{"formula": "O interstitial near the amorphous Hf0.5Zr0.5O2/amorphous SiO2 interface", "case": "4.0 Å into the amorphous Hf0.5Zr0.5O2 from interface 1, bonded to 3 Hf + 1 O at charge +2, bonded to 1 Hf + 1 Si at charge -2", "xc": "HISS", "remark": "one site in one model; a metastable level in HSE06; includes a wider rearrangement of the stack; the defect moves or rebonds away from this site; not converged with the cell's size; its depth differs with its charge; the same calculation in HSE06 missed its lab check", "Fermi level above the amorphous Hf0.5Zr0.5O2 VBM at which charge states 0 and -1 have equal formation energy [eV]": 2.70}